DFT results

α-cristobalite SiO$_2$(101) surface with 4.9 single silanol groups per nm², C atom (in C12H31MoN4; bonded to N and 3 C; C-N 1.48 Å, C-C 1.52 to 1.53 Å) of the adsorbed product of the step O-H* + Mo(NtBu)2(NMe2)2 → O-Mo(NtBu)(NHtBu)(NMe2)2*, 0.61 nm⁻² coverage
functional: PBEsol ΔSCF on r²SCAN+rVV10 geometries
remark: its lab check passed, but had no case like this; the product may have lower forms
C 1s core-electron binding energy (CEBE) from the adsorbate-free substrate's vacuum level on a scale anchored to one measured line: 291.16 eV

amorphous Al2O3 with 7.2 OH per nm², C atom (bonded to 3 H and Ga; one of 3 alike) of intact adsorbed GaMe3, coverage 0.90 per nm²
functional: HSE06 ΔSCF on r²SCAN+rVV10 geometries
remark: its lab check passed, but had no case like this; one small patch, and a learned potential made the glass; the surface is metastable, as it has a lower form; a bond of the surface opens
C 1s core-electron binding energy (CEBE) from the adsorbate-free substrate's vacuum level on a scale anchored to one measured line: 288.18 eV

pristine W(110), C atom (bonded to 3 H and C) of intact adsorbed EtOH, 0.88 nm⁻² coverage
functional: PBEsol ΔSCF on r²SCAN+rVV10 geometries
remark: its lab check passed, but had no case like this
binding energy E$_b$ of the carbon 1s level with respect to the Fermi energy after calibration to one experimental line: 285.17 eV

pristine Ru(0001), C atom (bonded to 3 H and C) of intact adsorbed acetic acid, 0.99 nm⁻² coverage
functional: PBEsol ΔSCF on r²SCAN+rVV10 geometries
remark: the hole is probably overscreened in this small cell; a charge-transfer final state, so the main line may lie higher
binding energy E$_b$ of the carbon 1s level with respect to the Fermi energy after calibration to one experimental line: 285.75 eV

Mo(110), with half a layer of O in threefold hollows (2×1), C atom (bonded to 3 H and C) of intact adsorbed EtCOOH, coverage 0.89 per nm²
functional: r²SCAN ΔSCF on r²SCAN+rVV10 geometries
remark: its lab check passed, but had no case like this
binding energy E$_b$ of the carbon 1s level with respect to the Fermi energy after calibration to one experimental line: 285.29 eV

gaseous chlorodimethylaluminium (AlMe2Cl), C atom (bonded to 3 H and Al; one of 2 alike), isolated molecule
functional: PBEsol ΔSCF on r²SCAN+rVV10 geometries
remark: its lab check passed, but lacked some of these elements
C 1s XPS binding energy on the vacuum scale with single-line experimental calibration: 290.00 eV
C 1s XPS peak shift in binding energy, referenced to C with 4 bonded H neighbours in CH$_4$ vapour: -0.84 eV

p(2×2)-O/Ir(111) (0.25 ML, fcc hollow), C atom (bonded to 2 H, C and Al; one of 3 alike) of intact adsorbed AlEt3, 0.98 nm⁻² coverage
functional: r²SCAN ΔSCF on r²SCAN+rVV10 geometries
remark: its lab check passed, but had no case like this; at best metastable, as a reacted form is lower
binding energy E$_b$ of the carbon 1s level with respect to the Fermi energy after calibration to one experimental line: 282.54 eV

Si(100)-(2×1) with the dangling bond of every dimer atom saturated by one F, C atom (in C4H10Ga; bonded to 2 H, C and Ga; one of 2 alike) of reacted GaEt3 (split into C4H10FGa (with F from the slab, with no bond to the surface) and C2H5 (on Si)), 0.85 nm⁻² coverage
functional: HSE06 ΔSCF on r²SCAN+rVV10 geometries
remark: its lab check passed, but had no case like this; other products may be lower
C 1s core-electron binding energy (CEBE) from the adsorbate-free substrate's vacuum level on a scale anchored to one measured line: 289.78 eV

($\bar{1}$11)-oriented monoclinic HfO$_2$ after surface hydroxylation (2.3 × 10¹⁴ terminal and 2.3 × 10¹⁴ bridging OH groups/cm²), C atom (bonded to 2 H and 2 C) of intact adsorbed Si(nPr)Cl3, 0.76 nm⁻² coverage
functional: PBEsol ΔSCF on r²SCAN+rVV10 geometries
remark: its lab check passed, but had no case like this; at best metastable, as a reacted form is lower
C 1s core-electron binding energy (CEBE) from the adsorbate-free substrate's vacuum level on a scale anchored to one measured line: 290.04 eV

surface-hydroxylated m-ZrO$_2$($\bar{1}$11) (4.5 OH_br/nm²), C atom (in C11H24HfN3; bonded to 3 H and N; one of 6 alike) of reacted HfCp(NMe2)3 (turned into C11H24HfN3 (with H from the slab, on O)), 0.75 nm⁻² coverage
functional: r²SCAN ΔSCF on r²SCAN+rVV10 geometries
remark: its lab check passed, but had no case like this; other products may be lower
C 1s core-electron binding energy (CEBE) from the adsorbate-free substrate's vacuum level on a scale anchored to one measured line: 290.05 eV

bare Ge(100) in the p(2×2) buckled-dimer reconstruction, C atom (bonded to H, O and 2 C) of intact adsorbed iPrOH, 0.78 nm⁻² coverage
functional: r²SCAN ΔSCF on r²SCAN+rVV10 geometries
remark: less sure, as electrons probably drifted into a level that the hole pulls down
C 1s core-electron binding energy (CEBE) from the adsorbate-free substrate's vacuum level on a scale anchored to one measured line: 291.71 eV

bare, unpassivated (001) surface of the C54 polymorph of TiSi$_2$, C atom (bonded to 3 H and N; one of 2 alike) of intact adsorbed HNMe2, 0.64 nm⁻² coverage
functional: PBEsol ΔSCF on r²SCAN+rVV10 geometries
remark: its lab check passed, but had no case like this; the thin slab distorts; the surface is metastable, as it has a lower form
binding energy E$_b$ of the carbon 1s level with respect to the Fermi energy after calibration to one experimental line: 286.35 eV

bare non-crystalline InGaZnO$_4$, C atom (bonded to 3 H and In; C-In 2.18 Å) of intact adsorbed (3-dimethylaminopropyl)dimethylindium, 0.86 nm⁻² coverage
functional: HSE06 ΔSCF on r²SCAN+rVV10 geometries
remark: its lab check passed, but had no case like this; one small patch, and a learned potential made the glass; partly dissociated, with a bond stretched by over 18%; at best metastable, as a reacted form is lower
C 1s core-electron binding energy (CEBE) from the adsorbate-free substrate's vacuum level on a scale anchored to one measured line: 290.40 eV

β-Si3N4(0001) with 6.0 NH2 and 6.0 NH per nm², C atom (in C5HF6O2, which has no bond to the surface; bonded to H and 2 C) of reacted hexafluoroacetylacetone (enol) (split into C5HF6O2 (with no bond to the surface) and H (on N)), coverage 0.67 per nm²
functional: r²SCAN ΔSCF on r²SCAN+rVV10 geometries
remark: its lab check passed, but had no case like this; other products may be lower
C 1s core-electron binding energy (CEBE) from the adsorbate-free substrate's vacuum level on a scale anchored to one measured line: 288.23 eV

clean NiSi(010) slab (Miller indices referred to the Pnma cell with b shortest), C atom (bonded to F, and to 2 Si and Ni of the surface) of intact adsorbed CF, 0.89 nm⁻² coverage
functional: PBEsol ΔSCF on r²SCAN+rVV10 geometries
remark: its lab check passed, but had no case like this; the thin slab distorts; the surface is metastable, as it has a lower form; a bond of the surface opens
binding energy E$_b$ of the carbon 1s level with respect to the Fermi energy after calibration to one experimental line: 284.52 eV

pristine NiAl (110) facet, C atom (bonded to F, and to 2 Ni and 2 Al of the surface) of intact adsorbed CF, 1.08 nm⁻² coverage
functional: r²SCAN ΔSCF on r²SCAN+rVV10 geometries
remark: its lab check passed, but had no case like this; at best metastable, as a reacted form is lower
binding energy E$_b$ of the carbon 1s level with respect to the Fermi energy after calibration to one experimental line: 284.41 eV